Simulation summary

## Rb2UCl5 (space group Pnma)
r2SCAN+U results
nearest neighbours (U–Cl): 2.80 Å
nearest neighbours (Rb–Cl): 3.28 Å

## Mg-Rh-Ag compound Mg<sub>2</sub>RhAg (space group P4/mmm)
r2SCAN meta-GGA results
nearest neighbours (Mg–Ag): 2.75 Å
nearest neighbours (Mg–Rh): 2.75 Å

## Sm5DyN6 (space group C2/m)
r2SCAN meta-GGA results
nearest neighbours (Dy–N): 2.48 Å
nearest neighbours (Sm–N): 2.50 Å

## WPd2Pt3 (space group P2/m)
r2SCAN meta-GGA results
nearest neighbours (W–Pt): 2.72 Å
nearest neighbours (Pt–Pt): 2.73 Å
nearest neighbours (W–Pd): 2.73 Å

## NaIn2PuBr6 (space group R3)
r2SCAN+rVV10 results
nearest neighbours (Pu–Br): 2.85 Å
nearest neighbours (Na–Br): 2.87 Å
nearest neighbours (In–Br): 3.31 Å

## Co<sub>2</sub>TaSe<sub>3</sub> (cobalt tantalum selenide) (space group P2<sub>1</sub>/m)
r2SCAN+rVV10 results
nearest neighbours (Co–Se): 2.40 Å
nearest neighbours (Ta–Se): 2.51 Å

## Ti-Ir-Cu compound TiIr<sub>2</sub>Cu (space group P4/mmm)
r2SCAN meta-GGA results
nearest neighbours (Ir–Cu): 2.65 Å
nearest neighbours (Ti–Ir): 2.65 Å

## KLi2UCl6 (space group C2/c)
r2SCAN+U results
nearest neighbours (Li–Cl): 2.33 Å
nearest neighbours (U–Cl): 2.75 Å
nearest neighbours (K–Cl): 3.04 Å

## NaSrAg<sub>2</sub>Te<sub>4</sub> (sodium strontium silver telluride) (space group I4mm)
r2SCAN+rVV10 results
nearest neighbours (Ag–Te): 2.85 Å
nearest neighbours (Te–Te): 3.13 Å
nearest neighbours (Na–Te): 3.28 Å
nearest neighbours (Sr–Te): 3.33 Å

## Fe-Ni-Ir compound FeNiIr<sub>6</sub> (space group P4/mmm)
r2SCAN meta-GGA results
nearest neighbours (Fe–Ir): 2.68 Å
nearest neighbours (Ir–Ir): 2.68 Å
nearest neighbours (Ni–Ir): 2.68 Å

## Ra<sub>3</sub>MgTa<sub>2</sub>O<sub>9</sub> (radium magnesium tantalum oxide) (space group P-3m1)
r2SCAN meta-GGA results
nearest neighbours (Ta–O): 1.93 Å
nearest neighbours (Mg–O): 2.18 Å
nearest neighbours (Ra–O): 2.92 Å

## U-Co-Al compound U<sub>2</sub>Co<sub>6</sub>Al<sub>19</sub> (space group C2/m)
r2SCAN meta-GGA results
nearest neighbours (Co–Al): 2.31 Å
nearest neighbours (U–Al): 3.00 Å

## CeRb<sub>2</sub>Cl<sub>4</sub>F<sub>2</sub> (space group C2/m)
r2SCAN+rVV10 results
nearest neighbours (Ce–F): 2.09 Å
nearest neighbours (Ce–Cl): 2.66 Å
nearest neighbours (Rb–F): 2.82 Å

## Y-Ag-Zn compound Y<sub>5</sub>AgZn<sub>4</sub> (space group P4/mmm)
r2SCAN meta-GGA results
nearest neighbours (Y–Zn): 3.08 Å
nearest neighbours (Y–Ag): 3.14 Å

## ThRb<sub>2</sub>I<sub>5</sub>Cl (space group I4mm)
r2SCAN+rVV10 results
nearest neighbours (Th–Cl): 2.63 Å
nearest neighbours (Th–I): 3.03 Å
nearest neighbours (Rb–I): 4.05 Å

## Pt3Zn3Ga (space group R-3m)
r2SCAN meta-GGA results
nearest neighbours (Pt–Ga): 2.60 Å
nearest neighbours (Pt–Zn): 2.60 Å

## Co5Mn3O16 (space group Cm)
r2SCAN+U results
nearest neighbours (Co–O): 1.83 Å
nearest neighbours (Mn–O): 1.87 Å

## C<sub>13</sub>H<sub>12</sub>ClN<sub>3</sub>O<sub>3</sub> (space group Cc)
r2SCAN+rVV10 results
nearest neighbours (H–O): 0.97 Å
nearest neighbours (H–N): 1.04 Å
nearest neighbours (C–H): 1.08 Å
nearest neighbours (C–O): 1.23 Å
nearest neighbours (C–N): 1.29 Å
nearest neighbours (C–C): 1.38 Å

## MgPd<sub>4</sub>Sb (magnesium palladium antimonide) (space group C2/m)
r2SCAN meta-GGA results
nearest neighbours (Mg–Pd): 2.74 Å
nearest neighbours (Pd–Sb): 2.76 Å

## CsSrC<sub>2</sub>O<sub>6</sub> (space group C2/c)
r2SCAN meta-GGA results
nearest neighbours (C–O): 1.27 Å
nearest neighbours (Sr–O): 2.52 Å
nearest neighbours (Cs–O): 3.06 Å

## V<sub>2</sub>Ba<sub>3</sub>Li<sub>2</sub>O<sub>7</sub>Cl<sub>4</sub> (space group C2/m)
r2SCAN meta-GGA results
nearest neighbours (V–O): 1.67 Å
nearest neighbours (Li–O): 1.92 Å
nearest neighbours (Li–Cl): 2.48 Å
nearest neighbours (Ba–O): 2.73 Å
nearest neighbours (Ba–Cl): 3.16 Å

## Ru-Ir compound RuIr<sub>4</sub> (space group I4/m)
r2SCAN meta-GGA results
nearest neighbours (Ir–Ir): 2.69 Å
nearest neighbours (Ru–Ir): 2.70 Å

## V<sub>3</sub>Ag<sub>2</sub>PoS<sub>6</sub> (space group P-62m)
r2SCAN meta-GGA results
nearest neighbours (V–S): 2.36 Å
nearest neighbours (Ag–S): 2.59 Å
nearest neighbours (Po–S): 2.70 Å

## Ag-Au-Al compound Ag<sub>3</sub>Au<sub>4</sub>Al (space group P4/mmm)
r2SCAN meta-GGA results
nearest neighbours (Au–Al): 2.68 Å
nearest neighbours (Ag–Au): 2.89 Å

## Ce<sub>3</sub>Ru<sub>4</sub>Ge<sub>13</sub> (cerium ruthenium germanide) (space group P4<sub>2</sub>mc)
r2SCAN meta-GGA results
nearest neighbours (Ru–Ge): 2.48 Å
nearest neighbours (Ge–Ge): 2.59 Å
nearest neighbours (Ce–Ge): 3.09 Å

## K<sub>5</sub>Pa<sub>3</sub>Te<sub>8</sub> (potassium protactinium telluride) (space group R-3m)
r2SCAN+rVV10 results
nearest neighbours (Pa–Te): 3.12 Å
nearest neighbours (K–Te): 3.33 Å

## Mg<sub>4</sub>RuIrSi<sub>2</sub> (magnesium ruthenium iridium silicide) (space group P-6m2)
r2SCAN meta-GGA results
nearest neighbours (Ir–Si): 2.39 Å
nearest neighbours (Ru–Si): 2.39 Å
nearest neighbours (Mg–Ir): 2.82 Å
nearest neighbours (Mg–Ru): 2.82 Å

## Sc-Ag-In compound Sc<sub>4</sub>AgIn (space group C2/m)
r2SCAN meta-GGA results
nearest neighbours (Sc–Ag): 2.92 Å
nearest neighbours (Sc–In): 3.05 Å

## tetragonal GeAs
r2SCAN meta-GGA results
nearest neighbours (Ge–As): 2.49 Å

## Ni-Pd-Cu compound Ni<sub>4</sub>PdCu (space group C2/m)
r2SCAN meta-GGA results
nearest neighbours (Ni–Ni): 2.46 Å
nearest neighbours (Ni–Cu): 2.49 Å
nearest neighbours (Ni–Pd): 2.53 Å

## Y-Ir-In-Sn compound Y<sub>3</sub>Ir<sub>3</sub>In<sub>2</sub>Sn (space group Amm2)
r2SCAN meta-GGA results
nearest neighbours (Ir–Sn): 2.70 Å
nearest neighbours (Ir–In): 2.78 Å
nearest neighbours (Y–Ir): 2.98 Å

## Sc-Pt-In-Al compound Sc<sub>2</sub>Pt<sub>4</sub>InAl (space group P-3m1)
r2SCAN meta-GGA results
nearest neighbours (Pt–Al): 2.61 Å
nearest neighbours (Pt–In): 2.66 Å
nearest neighbours (Sc–Pt): 2.85 Å